First-principles data

Task: estimate the DFT-HSE06 result for CuCd<sub>2</sub>MgO<sub>4</sub> (space group Cmmm, no. 65) (remark: doubtful: it includes the strain energy of another functional's geometry).
Answer: ΔH<sub>mix</sub> relative to MgCd<sub>3</sub>O<sub>4</sub> (Cmmm) and MgCu<sub>3</sub>O<sub>4</sub> (Cmmm) 46.68 meV atom⁻¹